{"compound": "HgBiAs(11-20) surface", "space_group": "P3m1", "system": "8.2 Å thick film", "method": "HISS+SOC", "remark": "doubtful: this k-mesh is coarse for a metal", "ionization potential [eV]": 4.71}
{"compound": "NaFeF3", "space_group": "Pnma", "system": "(100) surface, 5.7 Å film", "method": "GGA-PBEsol", "surface energy [J/m²]": 0.42}
{"compound": "SrCuGe", "space_group": "P213", "system": "Au on the Cu site, 1/8 substitution", "method": "r²SCAN", "remark": "doubtful: the average over energy may be far from the value at the Fermi level itself, and can even change the other way", "density of states within about 0.4 eV of the Fermi level [states/eV per atom]": 0.446}
{"compound": "CaPtPdGa5", "space_group": "Imm2", "system": "(100) surface, 9.8 Å film", "method": "OFR2", "density of states within about 0.2 eV of the Fermi level [states/eV per atom]": 0.419}
{"compound": "Ca6SnSiO2", "space_group": "Fm-3m", "method": "revTPSS", "remark": "doubtful: it includes the strain energy of another functional's geometry", "energy of mixing from Ca3SiO and Ca3SnO in the Imma structure [meV/atom]": 7.000}
{"compound": "KTi3O6", "space_group": "P21/m", "method": "LDA", "net moment [μB per atom]": 0.04}
{"compound": "Ti3B2", "space_group": "P4/mbm", "method": "GAM", "density of states within about 0.4 eV of the Fermi level [states/eV per atom]": 0.880}
{"compound": "BaSn5Te6", "space_group": "C2/m", "system": "neutral Te-site vacancy (site 1 of 2), 36 atoms per supercell", "method": "HSE", "calculated widest gap near the Fermi level [eV]": 0.331, "calculated gap between filled and empty levels [eV]": 0.331}
{"compound": "CrV2WN4", "space_group": "P-6m2", "system": "neutral N-site vacancy (next to 3 Cr and 3 V), 32 atoms per supercell", "method": "r²SCAN+rVV10", "density of states within about 0.4 eV of the Fermi level [states/eV per atom]": 0.438}
{"compound": "Y4ScSe4", "space_group": "I4/m", "system": "La on the Y site, 1/16 substitution", "method": "r²SCAN", "substitution energy [eV]": -0.17}
{"compound": "Co2Pt2Ni3", "space_group": "C2/m", "method": "r²SCAN", "bulk modulus [GPa]": 222}
{"compound": "Ag6Ga4Al2Se5S7", "space_group": "P1", "method": "r²SCAN", "mean electron mass [electron masses]": 0.17}
{"compound": "Ca4SmB3O10", "space_group": "Cm", "system": "neutral B vacancy (site 1 of 2), 36-atom cell", "method": "GGA-PBEsol", "net spin moment of the cell [μB]": 9, "largest spin moment on one atom [μB]": 4.741}
{"compound": "Mo2Ga2C", "space_group": "P63/mmc", "system": "Al substituting for Ga, 1 in 16", "method": "LDA", "density of states within about 0.4 eV of the Fermi level [states/eV per atom]": 0.430}
{"compound": "TiMoAl6", "space_group": "P4/mmm", "system": "neutral Al-on-Mo antisite, 32-atom cell, from the pure elements", "method": "LDA", "remark": "doubtful: it includes the strain energy of another functional's geometry", "defect formation energy [eV]": 1.66}
{"compound": "CaFeGe2O6(001) surface", "space_group": "C2/c", "system": "10.4 Å thick film", "method": "GGA-PBEsol", "largest spin moment on one atom [μB]": 3.433}
{"compound": "CoNi3Cu2(110) surface", "space_group": "P4mm", "system": "5.2 Å thick film", "method": "GAM", "work function [eV]": 4.52}
{"compound": "MnFe2Co2", "space_group": "Fmmm", "method": "MACE-MPA-0 (machine-learned potential)", "bulk modulus [GPa]": 152}
{"compound": "CaYSe2F", "space_group": "P4/nmm", "system": "neutral Y-on-Ca antisite, 30-atom cell, from the pure elements", "method": "r²SCAN", "defect formation energy [eV]": -1.13}
{"compound": "YTeO", "space_group": "Cmce", "method": "SevenNet-0 (machine-learned potential)", "volume [Å³ per atom]": 21.2}
{"compound": "SrMgGaGe2", "space_group": "I-4m2", "system": "neutral Mg-on-Ga antisite, 25-atom cell, chemical potentials of the pure elements", "method": "r²SCAN", "defect formation energy [eV]": -0.24}
{"compound": "MoSi2-type Ti2Pd", "system": "Lu on the Ti site, 1/18 substitution", "method": "GGA-PBEsol", "substitution energy [eV]": 0.58}
{"compound": "Co2PdNi2", "space_group": "R-3m", "system": "(10-11) surface, 8.8 Å film", "method": "r²SCAN", "surface energy [J/m²]": 2.11}
{"compound": "Sr2CoO2Cl2", "space_group": "I4/mmm", "system": "neutral H interstitial, 35 atoms per supercell", "method": "GGA-PBEsol", "density of states within about 0.4 eV of the Fermi level [states/eV per atom]": 0.378, "spin polarisation near the Fermi level [%]": -78.65, "net spin moment of the cell [μB]": 11, "largest spin moment on one atom [μB]": 2.041}
{"compound": "TaNi4Cu", "space_group": "F-43m", "method": "AM05", "density of states within about 0.4 eV of the Fermi level [states/eV per atom]": 0.715}
{"compound": "In3Al2P5", "space_group": "C2/m", "system": "Cd on the Al site, 1/6 substitution", "method": "vdW-DF2", "density of states within about 0.4 eV of the Fermi level [states/eV per atom]": 0.469}
{"compound": "SrCu3O4", "space_group": "Pm-3n", "system": "neutral O-site vacancy, 32-atom cell, chemical potentials of the pure elements", "method": "r²SCAN", "defect formation energy [eV]": 2.02}
{"compound": "Hg2SeTe", "space_group": "R3m", "system": "Cd on the Hg site (next to 4 Te), 1/16 substitution", "method": "LDA", "remark": "doubtful: it includes the strain energy of another functional's geometry", "substitution energy [eV]": -0.44}
{"compound": "CaAl2S2Se2", "space_group": "Cccm", "system": "neutral Al vacancy, 56-atom cell", "method": "r²SCAN+rVV10", "net spin moment of the cell [μB]": 1, "largest spin moment on one atom [μB]": 0.449}
{"compound": "Mo2SSeTe2", "system": "Bi on the Se site in a sheet, 1/6 substitution", "method": "LDA", "remark": "doubtful: it includes the strain energy of another functional's geometry", "substitution energy [eV]": 2.26}
{"compound": "Ti3Ir2CuGaAl2", "space_group": "Amm2", "system": "(010) surface, 12.4 Å film", "method": "HSE12s", "density of states within about 0.2 eV of the Fermi level [states/eV per atom]": 0.482}
{"compound": "PtTe", "space_group": "R-3m", "system": "I on the Te site, 1/26 substitution", "method": "r²SCAN", "remark": "doubtful: it includes the strain energy of another functional's geometry", "substitution energy [eV]": 0.44}